First-principles data

LAK on r²SCAN geometries gives an In atom (bonded to 5 O at 2.05 to 2.23 Å) in amorphous indium-gallium oxide (3:1 In:Ga) (no defects, quench #2) (remark: such values missed their lab check, which had only other elements; a learned potential made the glass) a ¹¹⁵In quadrupole coupling C_Q (eQV_zz/h) of 181 MHz.
LAK on r²SCAN geometries predicts that an In atom (bonded to 4 O and 1 H; to 4 O without the defect; 2.20 Å from the defect) at an O vacancy holding one H (charge +1; as H on metal; the missing O was bonded to 3 In; nearest metals In at 2.2 Å, In at 2.2 Å, In at 2.3 Å, In at 3.8 Å and In at 3.8 Å) in amorphous In2O3 (a-In2O3) (remark: such values missed their lab check, which had only other elements; a learned potential made the glass) has a ¹¹⁵In quadrupole coupling C_Q (eQV_zz/h) of -240 MHz.
r²SCAN with semicore states predicts that an In atom (bonded to 6 O at 2.13 to 2.32 Å) in amorphous In-Ga-Zn oxide (In:Ga:Zn = 3:1:2) (defect-free, quenched sample 1) (remark: such values missed their lab check, which had only other elements; a learned potential made the glass; the sign means little, as η is near 1) has a ¹¹⁵In quadrupole coupling C_Q (eQV_zz/h) of 94 MHz.
r2SCAN predicts that an In atom (bonded to 5 O; 2.94 Å from the defect) at interstitial H (charge -1; as H on metal; nearest metals In at 1.8 Å, Zn at 2.0 Å, In at 2.8 Å, In at 2.9 Å and Ga at 2.9 Å) in amorphous In-Ga-Zn-O (In:Ga:Zn = 2:1:1) (remark: such values missed their lab check, which had only other elements; a learned potential made the glass; usually not the lowest form at this charge; the sign means little, as η is near 1) has a ¹¹⁵In quadrupole coupling C_Q (eQV_zz/h) of -197 MHz and an asymmetry parameter of the nuclear quadrupole interaction of 1.
r2SCAN predicts that an In atom (bonded to 5 O; to 6 O without the defect; 3.20 Å from the defect) at an O vacancy holding two H (charge 0; as two H on metals; the missing O was bonded to 2 In and 1 Zn; nearest metals In at 2.1 Å, In at 2.5 Å, Zn at 2.5 Å, Zn at 2.6 Å and Zn at 3.7 Å) in amorphous InGaZnO4 of low density (4.75 g/cm³) (remark: such values missed their lab check, which had only other elements; a learned potential made the glass) has a ¹¹⁵In quadrupole coupling C_Q (eQV_zz/h) of 109 MHz and an asymmetry parameter of the nuclear quadrupole interaction of 0.61.
HSE06 on r²SCAN geometries gives an In atom (bonded to 6 O; to 5 O without the defect; 3.92 Å from the defect) at an O vacancy (charge +2; the missing O was bonded to 2 In and 1 Ga; nearest metals In at 2.1 Å, In at 2.2 Å, Ga at 2.2 Å, In at 3.2 Å and In at 3.9 Å) in amorphous In-Ga-Zn-O (In:Ga:Zn = 4:1:1) (remark: such values missed their lab check, which had only other elements; a learned potential made the glass) a ¹¹⁵In quadrupole coupling C_Q (eQV_zz/h) of 315 MHz.
HSE06 on r²SCAN geometries predicts that an In atom (bonded to 5 O; 2.86 Å from the defect) at interstitial H (charge -1; as a hydroxyl; nearest metals Zn at 2.4 Å, In at 2.6 Å, In at 2.8 Å, In at 2.9 Å and In at 3.1 Å) in amorphous In-Ga-Zn-O (In:Ga:Zn = 5:1:6) (remark: such values missed their lab check, which had only other elements; a learned potential made the glass; metals trap two of the electrons, and in HSE06 such forms are almost never as stable as charge +1; includes a lasting rearrangement of the glass) has a ¹¹⁵In quadrupole coupling C_Q (eQV_zz/h) of 270 MHz.
LAK on r²SCAN geometries predicts that an In atom (with a share of the trapped electrons; neighbours O at 2.07, 2.13 and 2.13 Å; H at 2.34 Å; nearest metal In at 2.97 Å; 1.66 Å from the defect) at an O vacancy holding one H (charge -1; as H on metal; the missing O was bonded to 3 In and 1 Zn; nearest metals In at 1.7 Å, In at 2.0 Å, In at 2.3 Å, In at 3.5 Å and In at 3.9 Å) in amorphous In-Ga-Zn-O (In:Ga:Zn = 10:1:1) (remark: such values missed their lab check, which had only other elements; a learned potential made the glass; it may ionize in a larger cell; metals trap two of the electrons, and in HSE06 such forms are almost never as stable as charge +1; the sign means little, as η is near 1) has a ¹¹⁵In quadrupole coupling C_Q (eQV_zz/h) of 202 MHz and an asymmetry parameter of the nuclear quadrupole interaction of 0.91.
HSE06 on r²SCAN geometries predicts that an In atom (bonded to 6 O; to 5 O without the defect; 2.65 Å from the defect) at interstitial H (charge -1; as a hydroxyl; nearest metals Zn at 2.6 Å, In at 2.7 Å, In at 2.8 Å, Zn at 2.9 Å and In at 3.1 Å) in amorphous In-Zn oxide (In:Zn = 2:1) (remark: such values missed their lab check, which had only other elements; a learned potential made the glass; it may ionize in a larger cell; metals trap two of the electrons, and in HSE06 such forms are almost never as stable as charge +1) has a ¹¹⁵In quadrupole coupling C_Q (eQV_zz/h) of -337 MHz.
HSE06 on r²SCAN geometries gives an In atom (bonded to 5 O; 3.88 Å from the defect) at an O vacancy holding one H (charge -1; as H on metal; the missing O was bonded to 1 In and 3 Zn; nearest metals In at 1.4 Å, Zn at 1.8 Å, Zn at 2.1 Å, Zn at 2.7 Å and Zn at 3.3 Å) in amorphous indium-zinc oxide (1:3 In:Zn) (remark: such values missed their lab check, which had only other elements; a learned potential made the glass; it may ionize in a larger cell; metals trap two of the electrons, and in HSE06 such forms are almost never as stable as charge +1) a ¹¹⁵In quadrupole coupling C_Q (eQV_zz/h) of -232 MHz.
LAK on r²SCAN geometries gives an In atom (bonded to 5 O at 2.05 to 2.25 Å) in amorphous In-Ga-Zn-O (In:Ga:Zn = 2:2:1) (no defects, quench #8) (remark: such values missed their lab check, which had only other elements; a learned potential made the glass; the sign means little, as η is near 1) a ¹¹⁵In quadrupole coupling C_Q (eQV_zz/h) of 213 MHz.
r²SCAN with semicore states predicts that an In atom (bonded to 6 O at 2.09 to 2.32 Å) in amorphous indium-zinc oxide (1:1 In:Zn) (no defects, quench #4) (remark: such values missed their lab check, which had only other elements; a learned potential made the glass) has a ¹¹⁵In quadrupole coupling C_Q (eQV_zz/h) of -136 MHz.
LAK on r²SCAN geometries predicts that an In atom (bonded to 6 O; 3.53 Å from the defect) at an O vacancy (charge 0; the missing O was bonded to 3 In and 1 Zn; nearest metals In at 1.7 Å, In at 1.9 Å, Zn at 2.2 Å, In at 2.7 Å and In at 3.5 Å) in amorphous In-Ga-Zn-O (In:Ga:Zn = 5:1:3) (remark: such values missed their lab check, which had only other elements; a learned potential made the glass) has a ¹¹⁵In quadrupole coupling C_Q (eQV_zz/h) of -254 MHz.
LAK on r²SCAN geometries gives an In atom (bonded to 5 O; 3.61 Å from the defect) at an O vacancy holding one H (charge -1; as H on metal; the missing O was bonded to 1 In, 1 Ga and 1 Zn; nearest metals Ga at 1.9 Å, Zn at 1.9 Å, In at 2.2 Å, In at 3.5 Å and Ga at 3.5 Å) in amorphous In-Ga-Zn oxide (In:Ga:Zn = 2:1:2) (remark: such values missed their lab check, which had only other elements; a learned potential made the glass; it may ionize in a larger cell; metals trap two of the electrons, and in HSE06 such forms are almost never as stable as charge +1; the sign means little, as η is near 1) a ¹¹⁵In quadrupole coupling C_Q (eQV_zz/h) of 152 MHz.
r2SCAN gives an In atom (bonded to 5 O; 3.61 Å from the defect) at an O vacancy (charge +2; the missing O was bonded to 1 In, 1 Ga and 1 Zn; nearest metals Zn at 2.2 Å, In at 2.2 Å, Ga at 2.3 Å, Zn at 3.3 Å and In at 3.4 Å) in amorphous In-Ga-Zn-O (In:Ga:Zn = 4:2:3) (remark: such values missed their lab check, which had only other elements; a learned potential made the glass) a ¹¹⁵In quadrupole coupling C_Q (eQV_zz/h) of 167 MHz and an asymmetry parameter of the nuclear quadrupole interaction of 0.37.
r2SCAN predicts that an In atom (bonded to 6 O; 3.74 Å from the defect) at an O vacancy holding one H (charge -1; as H on metal; the missing O was bonded to 1 In and 2 Ga; nearest metals Ga at 1.6 Å, Ga at 2.2 Å, In at 2.5 Å, Ga at 2.7 Å and Ga at 3.5 Å) in amorphous In-Ga-Zn-O (In:Ga:Zn = 2:3:1) (remark: such values missed their lab check, which had only other elements; a learned potential made the glass; it may ionize in a larger cell; metals trap two of the electrons, and in HSE06 such forms are almost never as stable as charge +1) has a ¹¹⁵In quadrupole coupling C_Q (eQV_zz/h) of 305 MHz and an asymmetry parameter of the nuclear quadrupole interaction of 0.52.
LAK on r²SCAN geometries predicts that an In atom (bonded to 5 O; to 6 O without the defect; 2.33 Å from the defect) at an O vacancy (charge 0; the missing O was bonded to 1 In and 2 Ga; nearest metals Ga at 1.5 Å, Ga at 1.6 Å, In at 2.3 Å, In at 3.5 Å and Ga at 3.6 Å) in amorphous indium-gallium oxide (1:1 In:Ga) (remark: such values missed their lab check, which had only other elements; a learned potential made the glass; includes a lasting rearrangement of the glass) has a ¹¹⁵In quadrupole coupling C_Q (eQV_zz/h) of 314 MHz.